DFT results

Crystal & Space group & System & Theory & Remark & Result \\
\hline
IrCo3Ni & Imm2 & +2% biaxial strain in the (010) plane & rVV10 & - & mean atomic volume 12 Å3/atom \\
IrErSi$_3$ & I4mm & ε_[001] = -0.8%, uniaxial & DFT (PBEsol) & - & mean atomic volume 17 Å3/atom \\
AgSrTeCl & P4/nmm & - & PET-OMat-S (machine-learned potential) & - & E$_f$ -1.4 eV/atom \\
Mg4AuCu2Al & C2/m & - & PET-OMat-S (machine-learned potential) & doubtful & wavenumber of the lowest-lying optical phonon at the Brillouin zone centre (negative if imaginary) 52.40 cm⁻¹ \\
Mn$_2$YC$_2$ & I4/mmm & opposite spins on successive (100) layers & DFT (PBEsol) & - & mean atomic volume 11 Å3/atom \\
Cu$_3$BaO$_4$ & Cmmm & ε_[001] = +2.25%, uniaxial & hybrid DFT (HSE06) & doubtful & magnetic moment per atom 0.1 μB per atom \\
V$_4$Ti$_3$Nb$_2$ & P-3m1 & +2% (0001) biaxial strain, out-of-plane dimension fixed & DFT (r2SCAN) & - & nearest-neighbor distance averaged over all atoms 2.361 Å; shortest V–neighbor distance in the first coordination shell 2.133 Å; distance from vanadium to the furthest atom in its first coordination sphere 2.880 Å \\
Zn$_3$HgBe$_3$S$_7$ & R3m & - & hybrid DFT (HSE06) & - & calculated band gap 2.5 eV \\